DFT results

With HSE06, we obtain for Y-doped polar orthorhombic Hf₀.₅Zr₀.₅O₂ (Pca2₁) with Y on 18.8% of cation sites and charge-compensating vacancies on 4.69% of O sites (stress-free, one quasi-random Hf13Zr13Y6O61 cell, single domain, axis 1 the long one and 3 along the polarization as counted from fluorite) (remark: not checked against measurements; the polar phase is strongly distorted; a more distorted form of the stress-free polar phase is lower) an e31 of -0.28 C m⁻², an e32 of -0.71 C m⁻², an e15 of 0.06 C m⁻² and an e24 of 0.64 C m⁻².
Calculations on La-doped polar orthorhombic Hf₀.₅Zr₀.₅O₂ (Pca2₁) with La on 6.25% of cation sites and charge-compensating vacancies on 1.56% of O sites ((001) film at -2% biaxial strain, one quasi-random Hf15Zr15La2O63 cell, single domain, axis 1 the long one and 3 along the polarization as counted from fluorite) with LDA (remark: not checked against measurements) yield an e31 of -0.68 C m⁻², an e32 of -1.82 C m⁻², an e15 of 0.02 C m⁻² and an e24 of 0.85 C m⁻².
With HSE06, we obtain for Gd,Si-codoped polar orthorhombic (Pca2_1) ZrO₂ with Gd on 6.25% and Si on 3.12% of the cation sites and compensating vacancies on 1.56% of the O sites (stress-free, one quasi-random Zr29Gd2SiO63 cell, single domain, axis 1 the long one and 3 along the polarization as counted from fluorite) (remark: not checked against measurements) an e31 of -0.77 C m⁻², an e32 of -1.01 C m⁻², an e15 of 0.01 C m⁻² and an e24 of 0.74 C m⁻².
Calculations on polar orthorhombic (Pca21) ZrO2 with Al on 6.25% of the cation sites and Ta on 6.25% of the cation sites ((001) film at -2% biaxial strain, one quasi-random Zr28Al2Ta2O64 cell, single domain, axis 1 the long one and 3 along the polarization as counted from fluorite) with LDA (remark: not checked against measurements) yield an e31 of -1.02 C m⁻², an e32 of -2.05 C m⁻², an e15 of -0.09 C m⁻² and an e24 of 0.88 C m⁻².
Calculations on polar orthorhombic (Pca21) Hf0.5Zr0.5O2 with Sc on 12.5% of the cation sites and compensating vacancies on 3.12% of the O sites (stress-free, one quasi-random Hf14Zr14Sc4O62 cell, single domain, axis 1 the long one and 3 along the polarization as counted from fluorite) with PBEsol (remark: not checked against measurements) yield an e31 of 0.85 C m⁻², an e32 of -1.30 C m⁻², an e15 of 0.08 C m⁻² and an e24 of 0.85 C m⁻².
With PBEsol, we obtain for polar orthorhombic (Pca21) Hf₀.₅Zr₀.₅O₂ with V on 6.25% of the cation sites and N on 3.12% of the anion sites (stress-free, one quasi-random Hf15Zr15V2O62N2 cell, single domain, axis 1 the long one and 3 along the polarization as counted from fluorite) (remark: not checked against measurements) an e31 of -2.50 C m⁻², an e32 of -1.99 C m⁻², an e15 of -0.47 C m⁻² and an e24 of 0.66 C m⁻².
Calculations on polar orthorhombic (Pca21) HfO2 with Ti on 18.8% of the cation sites (stress-free, one quasi-random Hf26Ti6O64 cell, single domain, axis 1 the long one and 3 along the polarization as counted from fluorite) with PBEsol (remark: not checked against measurements) yield an e31 of -3.42 C m⁻², an e32 of -2.30 C m⁻², an e15 of -0.79 C m⁻² and an e24 of 0.76 C m⁻².
With r²SCAN, we obtain for polar orthorhombic (Pca21) ZrO2 with Y on 12.5% of the cation sites and compensating vacancies on 3.12% of the O sites ((111) film at +2% biaxial strain, one quasi-random Zr28Y4O62 cell, single domain, axis 1 the long one and 3 along the polarization as counted from fluorite) (remark: not checked against measurements; the polar phase is strongly distorted; a more distorted form of the stress-free polar phase is lower) an e31 of -1.57 C m⁻², an e32 of -1.98 C m⁻², an e15 of -0.06 C m⁻² and an e24 of 0.93 C m⁻².
With r2SCAN+rVV10, we obtain for AlN (wurtzite), Sb content 33.3% of cation sites (stress-free, one quasi-random Al32Sb16N48 cell, single domain) (remark: not checked against measurements; the gap is narrow, which makes responses unsure) an e31 of 0.15 C m⁻², an e15 of -0.04 C m⁻² and a piezoelectric stress constant e31,f of a clamped thin film of -0.12 C m⁻².
With LDA, we obtain for Ga-doped polar orthorhombic ZrO₂ (Pca2₁) with Ga on 6.25% of cation sites and charge-compensating vacancies on 1.56% of O sites ((001) film at -2% biaxial strain, one quasi-random Zr30Ga2O63 cell, single domain, axis 1 the long one and 3 along the polarization as counted from fluorite) (remark: not checked against measurements) an e31 of 0.44 C m⁻², an e32 of -1.86 C m⁻², an e15 of 0.14 C m⁻² and an e24 of 1.19 C m⁻².
With r2SCAN+rVV10, we obtain for Al₀.₆₇Sc₀.₃₃N (wurtzite), B content 8.33% of cation sites ((0001) film at +3% biaxial strain, one quasi-random Al28Sc16B4N48 cell, single domain) (remark: not checked against measurements) an e31 of -0.65 C m⁻², an e15 of -0.08 C m⁻² and a piezoelectric stress constant e31,f of a clamped thin film of -3.59 C m⁻².
Calculations on wurtzite-structure AlN with an overall cation-site Sc fraction of 50% and the dopants placed only in every other basal plane (stress-free, Al24Sc24N48 cell, single domain) with LDA yield an e31 of -0.65 C m⁻², an e15 of -0.30 C m⁻² and a piezoelectric stress constant e31,f of a clamped thin film of -2.70 C m⁻².
Calculations on ZrO₂:(Sr,Mo) in the polar Pca2₁ phase, on 6.25% and 6.25% of cation sites respectively (stress-free, one quasi-random Zr28Sr2Mo2O64 cell, single domain, axis 1 the long one and 3 along the polarization as counted from fluorite) with LDA (remark: not checked against measurements) yield an e31 of -1.75 C m⁻², an e32 of -1.92 C m⁻², an e15 of -0.18 C m⁻² and an e24 of 0.94 C m⁻².
Calculations on Sr-doped polar orthorhombic ZrO₂ (Pca2₁) with Sr on 6.25% of cation sites and charge-compensating vacancies on 3.12% of O sites ((001) film at -2% biaxial strain, one quasi-random Zr30Sr2O62 cell, single domain, axis 1 the long one and 3 along the polarization as counted from fluorite) with r²SCAN (remark: not checked against measurements) yield an e31 of -0.67 C m⁻², an e32 of -2.20 C m⁻², an e15 of -0.11 C m⁻² and an e24 of 0.65 C m⁻².
With PBEsol, we obtain for Y,Ge-codoped polar orthorhombic (Pca2_1) Hf₀.₅Zr₀.₅O₂ with Y on 12.5% and Ge on 6.25% of the cation sites and compensating vacancies on 3.12% of the O sites (stress-free, one quasi-random Hf13Zr13Y4Ge2O62 cell, single domain, axis 1 the long one and 3 along the polarization as counted from fluorite) (remark: not checked against measurements) an e31 of -0.67 C m⁻², an e32 of -0.96 C m⁻², an e15 of 0.07 C m⁻² and an e24 of 0.74 C m⁻².
Calculations on polar orthorhombic Hf₀.₅Zr₀.₅O₂ (space group 29) with a cation-site Te fraction of 12.5% (stress-free, one quasi-random Hf14Zr14Te4O64 cell, single domain, axis 1 the long one and 3 along the polarization as counted from fluorite) with r2SCAN+rVV10 (remark: not checked against measurements) yield an e31 of -1.51 C m⁻², an e32 of -1.08 C m⁻², an e15 of -0.40 C m⁻² and an e24 of 0.69 C m⁻².
Calculations on Al,Sc-codoped polar orthorhombic (Pca2_1) HfO₂ with Al on 6.25% and Sc on 6.25% of the cation sites and compensating vacancies on 3.12% of the O sites (stress-free, one quasi-random Hf28Al2Sc2O62 cell, single domain, axis 1 the long one and 3 along the polarization as counted from fluorite) with PBEsol (remark: not checked against measurements) yield an e31 of 0.32 C m⁻², an e32 of -2.62 C m⁻², an e15 of -0.24 C m⁻² and an e24 of 1.82 C m⁻².
Calculations on Ca/Si co-substituted wurtzite AlN with cation-site fractions of 16.7% Ca and 16.7% Si ((0001) film at -1% biaxial strain, one quasi-random Al32Ca8Si8N48 cell, single domain) with r2SCAN+rVV10 (remark: not checked against measurements) yield an e31 of -0.67 C m⁻², an e15 of -0.44 C m⁻² and a piezoelectric stress constant e31,f of a clamped thin film of -0.95 C m⁻².
With PBEsol, we obtain for polar orthorhombic (Pca21) Hf0.5Zr0.5O2 with Ba on 3.12% of the cation sites and compensating vacancies on 1.56% of the O sites ((001) film at -2% biaxial strain, one quasi-random Zr16Hf15BaO63 cell, single domain, axis 1 the long one and 3 along the polarization as counted from fluorite) (remark: not checked against measurements) an e31 of -0.81 C m⁻², an e32 of -1.76 C m⁻², an e15 of -0.05 C m⁻² and an e24 of 0.77 C m⁻².
Calculations on Sr-doped polar orthorhombic HfO₂ (Pca2₁) with Sr on 3.12% of cation sites and charge-compensating vacancies on 1.56% of O sites ((111) film at +3% biaxial strain, one quasi-random Hf31SrO63 cell, single domain, axis 1 the long one and 3 along the polarization as counted from fluorite) with LDA (remark: not checked against measurements) yield an e31 of -1.72 C m⁻², an e32 of -1.82 C m⁻², an e15 of -0.27 C m⁻² and an e24 of 0.85 C m⁻².
Calculations on Gd-doped polar orthorhombic Hf₀.₅Zr₀.₅O₂ (Pca2₁) with Gd on 6.25% of cation sites and charge-compensating vacancies on 1.56% of O sites ((001) film at -3% biaxial strain, one quasi-random Hf15Zr15Gd2O63 cell, single domain, axis 1 the long one and 3 along the polarization as counted from fluorite) with PBEsol (remark: not checked against measurements) yield an e31 of -0.36 C m⁻², an e32 of -1.86 C m⁻², an e15 of 0.09 C m⁻² and an e24 of 0.91 C m⁻².
Calculations on Gd,Si-codoped polar orthorhombic (Pca2_1) ZrO₂ with Gd on 12.5% and Si on 6.25% of the cation sites and compensating vacancies on 3.12% of the O sites (stress-free, one quasi-random Zr26Gd4Si2O62 cell, single domain, axis 1 the long one and 3 along the polarization as counted from fluorite) with HSE06 (remark: not checked against measurements; the polar phase is strongly distorted) yield an e31 of -1.10 C m⁻², an e32 of -1.12 C m⁻², an e15 of 0.00 C m⁻² and an e24 of 0.66 C m⁻².
Calculations on polar orthorhombic (Pca21) HfO2 with Er on 18.8% of the cation sites and compensating vacancies on 4.69% of the O sites (stress-free, one quasi-random Hf26Er6O61 cell, single domain, axis 1 the long one and 3 along the polarization as counted from fluorite) with r²SCAN (remark: not checked against measurements; the polar phase is strongly distorted) yield an e31 of 0.35 C m⁻², an e32 of -0.14 C m⁻², an e15 of 0.25 C m⁻² and an e24 of 0.69 C m⁻².
Calculations on wurtzite AlN with B on 16.7% of the cation sites ((0001) film at -1% biaxial strain, one quasi-random Al40B8N48 cell, single domain) with r²SCAN (remark: not checked against measurements) yield an e31 of -0.48 C m⁻², an e15 of -0.24 C m⁻² and a piezoelectric stress constant e31,f of a clamped thin film of -0.65 C m⁻².